compound & system & theory & remark & result \\
\hline
N-doped 2H-WS$_{2}$ (P63/mmc) with 2.08% of S sites substituted (7.7×10²⁰ cm⁻³) & layered bulk, neutral dopants in a periodic supercell, undoped r2SCAN+rVV10 lattice parameters, without SOC & LAK on r2SCAN+rVV10 geometries & not checked against measurements & energy of the conduction valley at 0.25 of the way from K to H relative to the band edge (undoped host) 0.164 eV; change on doping in the energy of the conduction valley at 0.25 of the way from K to H relative to the band edge -0.086 eV \\
V-doped 2H-MoSe$_{2}$ (P63/mmc) with 2% of Mo sites substituted (3.2×10²⁰ cm⁻³) & layered bulk, neutral dopants in a periodic supercell, undoped r2SCAN+rVV10 lattice parameters, without SOC & LAK on r2SCAN+rVV10 geometries & not checked against measurements & energy of the conduction valley at 0.25 of the way from K to H relative to the band edge (undoped host) 0.172 eV; change on doping in the energy of the conduction valley at 0.25 of the way from K to H relative to the band edge -0.010 eV; depth of the valence valley at K below the valence band edge (undoped host) 0.315 eV; change on doping in the depth of the valence valley at K below the valence band edge -0.037 eV \\
2H-MoSe2 (P63/mmc) with V on 3.12% of the Mo sites (5.0×10²⁰ cm⁻³) & bulk layered crystal, periodic array of neutral dopants, at the undoped r2SCAN+rVV10 lattice, no spin-orbit coupling & r2SCAN on r2SCAN+rVV10 geometries & not checked against measurements & energy of the conduction valley at 0.25 of the way from K to H relative to the band edge (undoped host) 0.179 eV; change on doping in the energy of the conduction valley at 0.25 of the way from K to H relative to the band edge -0.017 eV; depth of the valence valley at K below the valence band edge (undoped host) 0.323 eV; change on doping in the depth of the valence valley at K below the valence band edge -0.059 eV \\
2H-WSe2 (P63/mmc) with As on 6.25% of the Se sites (2.0×10²¹ cm⁻³) & bulk layered crystal, periodic array of neutral dopants, at the undoped r2SCAN+rVV10 lattice, no spin-orbit coupling & r2SCAN on r2SCAN+rVV10 geometries & not checked against measurements & energy of the conduction valley at 0.25 of the way from K to H relative to the band edge (undoped host) 0.255 eV; change on doping in the energy of the conduction valley at 0.25 of the way from K to H relative to the band edge -0.012 eV; depth of the valence valley at K below the valence band edge (undoped host) 0.225 eV; change on doping in the depth of the valence valley at K below the valence band edge 0.110 eV \\